HSEsol run on K7TlCa8Bi8Cl48 in P-3 finished: atomic volume = 32.1 Å^3/atom
DFT-r2SCAN run on MgHf4N5(001) slab in I4/m (remark: on (001), with the saddle 0.53 eV below the gas) finished: activation barrier E_a for dissociative adsorption of H2O(g) calculated with the r2SCAN functional = 0.00 eV
DFT (LDA) run on B2 NiGa(111) slab in Pm-3m, no spin finished: surface energy = 1.65 J/m^2
r2SCAN+rVV10 run on GeIrSe in P2_1 finished: K_0 = 153 GPa